Simulation summary

tetragonal AuAg2GeSe4 (I-4), Li-on-Ag substitution (site 2 of 2), 1 of 8 replaced / PET-OMat-S (machine-learned potential) / substitution energy E_sub -1.66 eV
tetragonal TiNb2Ge2 (100) (P4/mbm), film 13.5 angstroms in thickness / vdW-DF3-opt2 / electronic density of states near the Fermi level (within about 0.2 eV) 0.713 states/eV per atom
SrCaGaSi (Amm2), W substituting for Ca, 1 in 7 / r²SCAN / substitution energy E_sub 4.33 eV
monoclinic Pt4SSe4Te3 (Cm) / HSE06 / electronic density of states near the Fermi level (within about 0.4 eV) 0.182 states/eV per atom
orthorhombic RbPS3 (Immm), neutral S vacancy defect (3-fold site), supercell size: 40 atoms / r²SCAN / calculated largest gap near EF 2.029 eV / calculated energy gap between occupied and unoccupied states 2.029 eV
hexagonal LiO (11-20) (P-6m2), film 9.3 angstroms in thickness / LDA / conduction band minimum below the vacuum level 2.50 eV
Ca3La6BC2Sn3 (C2/m) / r²SCAN / enthalpy of formation -0.54 eV atom⁻¹
orthorhombic inverse perovskite Sr3SiO (001), film 3.5 angstroms in thickness / GGA-PBEsol / conduction band minimum below the vacuum level 2.41 eV
Hf3S2SeTe3 (R3), sheet, 1 layer / rVV10 / enthalpy of formation -1.04 eV atom⁻¹
hexagonal YPd2Al (P63/mmc), neutral Al on the Y site, 32-atom cell, chemical potentials of the pure elements / HSE06 (remark: doubtful: it includes the strain energy of another functional's geometry) / defect formation energy 1.42 eV
tetragonal Mn2CuGe (P4/mmm), neutral Mn on the Ge site, supercell size: 32 atoms / r²SCAN / average outward relaxation of the first-neighbor shell around the defect 0.001 Å / displacement d_max of the most displaced host atom 0.023 Å
cubic MnAl (Pm-3m), W-on-Al substitution, 6.25% W substitution / PBEsol+DMFT / largest lasting magnetic moment of any d shell in the paramagnetic regime 2.595 Bohr magnetons / maximum short-time (τ = 0) d-shell moment 2.981 Bohr magnetons
orthorhombic Mg3ZnSn2O8 (Imm2), neutral Zn on the Mg site (4-fold site), 28-atom cell, chemical potentials of the pure elements / optB88-vdW (remark: doubtful: it includes the strain energy of another functional's geometry) / defect formation energy 2.79 eV
trigonal MgZr6Bi2 (P31m), neutral Bi vacancy defect, 27-atom cell, chemical potentials of the pure elements / PET-OMAD-S (machine-learned potential) / defect formation energy 3.05 eV
tetragonal Rb3PdF5 (P4/mbm), O-on-F substitution (next to 4 Rb), 1 of 20 replaced / HSE06 (remark: doubtful) / calculated largest gap near EF 2.999 eV
tetragonal Zn3GaO4 (I-42m), neutral interstitial H atom, supercell size: 32 atoms / r²SCAN+D4 / electronic density of states near the Fermi level (within about 0.4 eV) 0.089 states/eV per atom
Nb3Br8, sheet / HSE06 / electronic density of states near the Fermi level (within about 0.4 eV) 0.255 states/eV per atom
RbYIn2Cl6 (R3), neutral H interstitial, 30-atom cell / HSE06 / calculated largest gap near EF 1.954 eV / calculated energy gap between occupied and unoccupied states 1.149 eV / M_tot per cell 1 Bohr magnetons / largest local spin magnetic moment μ_spin 0.164 Bohr magnetons
tetragonal Tl2ZnSiTe4 (100) (I-42m), film 4.2 angstroms in thickness / vdW-DF2 (remark: doubtful: it includes the strain energy of another functional's geometry) / γ_surf 0.22 J m⁻²
V15Ru (Pm-3m) / r²SCAN+SOC / electronic density of states near the Fermi level (within about 0.4 eV) 1.423 states/eV per atom
orthorhombic Pd6AuZn2 (001) (Fmmm), film 12.0 angstroms in thickness / HSEsol (remark: doubtful: it includes the strain energy of another functional's geometry) / γ_surf 1.71 J m⁻²
hexagonal YPdZn (10-10) (P-62m), film 6.2 angstroms in thickness / GGA-PBEsol / work function Φ 3.28 eV
tetragonal V2Rh2In (I4/mmm) / HSE06 / calculated band gap 0.00 eV
tetragonal NbIr2Rh (P4/mmm), Ta-on-Nb substitution, 25% Ta substitution / r²SCAN+SOC (remark: doubtful: the k-mesh, or the interpolation on it, may be too coarse) / electronic density of states near the Fermi level (within about 0.4 eV) 0.416 states/eV per atom
trigonal ZrTi3C2Se2 (P3m1), vanadium-on-Ti substitution (site 3 of 3), 8.33% V substitution / r²SCAN / calculated energy gap between occupied and unoccupied states 0.000 eV
trigonal Mo2C (P-31m), Co-on-Mo substitution, 1 of 18 replaced / r²SCAN / unit cell dimension a 5.190 Å / c 4.733 Å / mean distance between the dopant and its 3 nearest neighbours 1.957 Å / relative change in volume per atom -1.255 %
BaAg2Al2 (P4/nmm), (100) surface, 4.6 Å film / r²SCAN / work function Φ 2.96 eV
NbIr, (001)-oriented slab, ≈10-Å-thick layer / rMS-RPBEl / calculated band gap 0.00 eV
TiNbMo2Al12 (I4/mmm), neutral Al vacancy (next to 8 Al and 4 Mo), 32-atom cell / GGA-PBEsol / electronic density of states near the Fermi level (within about 0.4 eV) 0.258 states/eV per atom
rhombohedral Ag6Cu (R-3) / PET-OMAD-S (machine-learned potential) / bulk elastic modulus 116 GPa
tetragonal Ti2NbZn (P4/mmm), Ta-on-Nb substitution, 1 of 8 replaced / GGA-PBEsol / substitution energy E_sub 0.12 eV
tetragonal BaAl2Te4 (100) (P4/nbm), film 16.9 angstroms in thickness / HSE06 / calculated minimum vertical band gap 2.585 eV